Computed values

r2SCAN+rVV10 with HSE06 band edges gives a copper-on-titanium antisite in CuTiPSe$_{5}$ (No. 2) (2i position, fractional coordinates 0.23, 0.5, 0.5) (remark: further charges may be stable) an emission linewidth at 300 K for hole capture by the -2 charge state of 0.21 eV.